Computed values

According to PBEsol+D3(BJ), tetragonal Al2In2P3As in #115 (uniaxially strained by +3% along [110]) (remark: without LO-TO splitting) has a highest Γ-point phonon frequency of 419 cm^-1.

According to Vashishta (force field), indium monophosphide (InP) (+2% (110) biaxial strain) has a strain energy per atom of 7.725 meV/atom and an avg. in-plane stress (+ = tension) of 2.411 GPa.

According to r2SCAN+D3(BJ)-ATM, monoclinic zinc nitride (ZnN6) in #14 (uniaxially strained by -1.5% along [010]) has a mean atomic volume of 13.5 A^3/atom.

At the PET-MAD-S 1.6+D3(BJ) (machine-learned potential) level, tetragonal ordered Sc0.2Al0.8N in #119 (uniaxially strained by -1.5% along [100]) shows a mean atomic volume of 11.0 A^3/atom.

According to PBEsol0, chalcopyrite copper indium disulfide (at p = 1.5 GPa) has a calculated VBM–CBM gap of 1.83 eV. Experimentally, CuInS2 (tetragonal, I-42d) at ambient pressure has a band gap of 1.5 eV (direct).

At the r2SCAN level, rhombohedral lead tin oxide (Pb3SnO6) in #148 (uniaxially strained by +1% along [11-20]) shows a lattice constant c of 14.17 Å, a calculated density of 9.605 g/cc, a nearest-neighbor distance averaged over all atoms of 2.175 Å, a d_min(Sn–first shell) of 2.069 Å, a longest center-to-vertex distance in the Sn coordination polyhedron of 2.074 Å and a mean lateral strain ε_lat of -0.319 %.

At the r2SCAN+rVV10 level, 1T-silicon ditelluride in #164 shows an avg. Fermi velocity vF of 5.226 10⁵ m/s.

According to r2SCAN, orthorhombic GaInB2As4 in #38 has a lowest optical phonon frequency at Γ (imaginary shown as negative) of 50.69 cm^-1.